First-principles data

Q: What does PET-OMat-S (machine-learned potential) give for SrNb2O6 (space group P4/mmm) (+2.25% biaxial strain in the (001) plane, other dimensions held)?
A: The energy relative to the unstrained cell is 18.27 meV/atom and the mean in-plane stress, positive in tension is 8.578 GPa.

Task: estimate the PET-OMat-S (machine-learned potential) result for In3NPAs (space group P3m1) (+1.5% uniaxial strain along [0001]).
Answer: energy relative to the unstrained cell 1.721 meV/atom and uniaxial stress, positive in tension 1.533 GPa

Q: What does MACE-MPA-0+D3(BJ) (machine-learned potential) give for HfSSe (space group P2/m, no. 10) ((100) plane strained biaxially by +3%)?
A: The energy relative to the unstrained cell is 17.66 meV/atom and the mean in-plane stress, positive in tension is 3.893 GPa.

Task: estimate the r²SCAN result for cubic SnTe (+3% biaxial strain in (001), no Poisson relaxation).
Answer: energy relative to the unstrained cell 20.92 meV/atom and mean in-plane stress, positive in tension 3.190 GPa

Task: estimate the PBE result for rutile F2Mg (+3% biaxial strain in (001), no Poisson relaxation).
Answer: energy relative to the unstrained cell 10.58 meV/atom and mean in-plane stress, positive in tension 5.301 GPa

Task: estimate the GFN1-xTB (tight binding) result for ordered Ga0.75Al0.25N (space group Pm, no. 6) ((001) plane strained biaxially by -0.75%).
Answer: energy relative to the unstrained cell 0.894 meV/atom and mean in-plane stress, positive in tension -1.524 GPa

Task: estimate the PBEsol result for GeN2Zn (space group R3m, no. 160) ((0001) plane strained biaxially by -1.6%).
Answer: energy relative to the unstrained cell 6.995 meV/atom and mean in-plane stress, positive in tension -6.053 GPa

Q: What does PET-OMat-S (machine-learned potential) give for CoFe9Pt2 (space group P2/m, no. 10) (under +2.4% shear between [001] and [010])?
A: The energy relative to the unstrained cell is 2.012 meV/atom and the shear stress is 2.129 GPa.

Q: What does rigid-ion Morse (force field) give for ordered Mg0.5Zn0.5O (space group Cm, no. 8) ((001) plane strained biaxially by -3%)?
A: The energy relative to the unstrained cell is 10.58 meV/atom and the mean in-plane stress, positive in tension is -4.807 GPa.

Task: estimate the SevenNet-l3i5+D3(BJ) (machine-learned potential) result for t-Te ((0001) plane strained biaxially by +0.75%).
Answer: energy relative to the unstrained cell 0.227 meV/atom and mean in-plane stress, positive in tension 0.148 GPa

Q: What does PET-OMat-S (machine-learned potential) give for MgS (space group P6_3mc, no. 186) (+2% biaxial strain in (0001), no Poisson relaxation)?
A: The energy relative to the unstrained cell is 7.116 meV/atom and the mean in-plane stress, positive in tension is 2.354 GPa.

Task: estimate the LDA result for cubic CsF3Pb ((001) plane strained biaxially by +1.5%).
Answer: energy relative to the unstrained cell 3.944 meV/atom and mean in-plane stress, positive in tension 1.893 GPa

Q: What does PBE+D3 give for beta-Si3N4 (space group P63/m) (-0.75% biaxial strain in the (0001) plane)?
A: The energy relative to the unstrained cell is 2.032 meV/atom and the mean in-plane stress, positive in tension is -4.147 GPa.

Q: What does SevenNet-0 (machine-learned potential) give for GeSi4Sn2 (space group R3m, no. 160) (+1% biaxial strain in (0001), no Poisson relaxation)?
A: The energy relative to the unstrained cell is 1.920 meV/atom and the mean in-plane stress, positive in tension is 1.230 GPa.

Q: What does EAM (force field) give for CoCuPt (space group P3m1, no. 156) ((0001) plane strained biaxially by -0.8%)?
A: The energy relative to the unstrained cell is 1.577 meV/atom and the mean in-plane stress, positive in tension is -2.582 GPa.

Task: estimate the PBE+D3(BJ) result for zinc-blende InP ((001) plane strained biaxially by -1.5%).
Answer: energy relative to the unstrained cell 3.168 meV/atom and mean in-plane stress, positive in tension -1.335 GPa

Q: What does PBEsol give for cubic perovskite KNbO3 ((001) plane strained biaxially by +1%)?
A: The energy relative to the unstrained cell is 3.359 meV/atom and the mean in-plane stress, positive in tension is 4.388 GPa.

Task: estimate the GFN1-xTB (tight binding) result for ordered Ga0.5Al0.5As0.25P0.75 (space group Fmm2, no. 42) (uniaxially strained by +1% along [010]).
Answer: energy relative to the unstrained cell 0.644 meV/atom and uniaxial stress, positive in tension 0.889 GPa

Q: What does EAM (force field) give for B2 NiAl (space group Pm-3m) (-0.75% biaxial strain in the (111) plane)?
A: The energy relative to the unstrained cell is 1.474 meV/atom and the mean in-plane stress, positive in tension is -2.814 GPa.

Task: estimate the PET-OMat-S (machine-learned potential) result for O6PbSr2Ti (space group P4mm, no. 99) (under +4.5% shear between [110] and [001]).
Answer: energy relative to the unstrained cell 2.729 meV/atom and shear stress 1.422 GPa

Task: estimate the PET-OMat-S (machine-learned potential) result for Mo5N6Nb (space group C2/m, no. 12) (uniaxially strained by -3% along [001]).
Answer: energy relative to the unstrained cell 17.89 meV/atom and uniaxial stress, positive in tension -18.99 GPa

Task: estimate the PBEsol result for perovskite-type RbNbO3 (space group Amm2) (+2% biaxial strain in the (001) plane, other dimensions held).
Answer: energy relative to the unstrained cell 10.34 meV/atom and mean in-plane stress, positive in tension 6.168 GPa

Task: estimate the PET-OMat-S (machine-learned potential) result for orthorhombic GeNi2 ((100) plane strained biaxially by -1%).
Answer: energy relative to the unstrained cell 1.701 meV/atom and mean in-plane stress, positive in tension -2.270 GPa

Q: What does MACE-MPA-0 (machine-learned potential) give for OP2Si2 (space group Cmc2_1, no. 36) ((001) plane strained biaxially by -2%)?
A: The energy relative to the unstrained cell is 6.514 meV/atom and the mean in-plane stress, positive in tension is -2.894 GPa.